| Crystal | Space group | Theory | Remark | Energy of mixing from V and W in the Im-3m structure [meV/atom] |
|---|---|---|---|---|
| VW | Pm-3m, no. 221 | DFT-r2SCAN | doubtful: it includes the strain energy of another functional's geometry | -70.52 |